{"compound": "ReO3-type molybdenum(VI) oxide", "space_group": "Pm-3m", "method": "PBEsol", "wavenumber of the lowest-lying optical phonon at the Brillouin zone centre (negative if imaginary) [cm-1]": -350.1}
{"compound": "indium gallium antimonide (InGaSb2)", "space_group": "P3m1", "system": "at 2 GPa", "method": "LDA", "wavenumber of the lowest-lying optical phonon at the Brillouin zone centre (negative if imaginary) [cm-1]": 28.33}
{"compound": "GeSi7", "space_group": "Pmm2", "system": "+4.5% shear strain between [100] and [010]", "method": "AM05", "wavenumber of the lowest-lying optical phonon at the Brillouin zone centre (negative if imaginary) [cm-1]": 104.0}
{"compound": "GeO4Sn", "space_group": "Cmmm", "system": "+1.5% biaxial strain in the (010) plane", "method": "rigid-ion Morse (force field)", "wavenumber of the lowest-lying optical phonon at the Brillouin zone centre (negative if imaginary) [cm-1]": 151.7}
{"compound": "intermetallic HfZr", "space_group": "P-6m2", "system": "-1.5% biaxial strain in the (0001) plane", "method": "PET-OMAD-S (machine-learned potential)", "wavenumber of the lowest-lying optical phonon at the Brillouin zone centre (negative if imaginary) [cm-1]": 72.89}
{"compound": "indium gallium aluminum sulfide (In2GaAlS6)", "space_group": "P-6m2", "method": "PBEsol", "wavenumber of the lowest-lying optical phonon at the Brillouin zone centre (negative if imaginary) [cm-1]": -120.3}
{"compound": "cadmium zinc telluride (CdZnTe2)", "space_group": "P3m1", "system": "+1.5% biaxial strain in the (0001) plane", "method": "CHGNet 0.3.0 (machine-learned potential)", "wavenumber of the lowest-lying optical phonon at the Brillouin zone centre (negative if imaginary) [cm-1]": 18.37}
{"compound": "rhombohedral LaAlO3", "space_group": "R-3c", "method": "PBEsol", "wavenumber of the lowest-lying optical phonon at the Brillouin zone centre (negative if imaginary) [cm-1]": 27.68}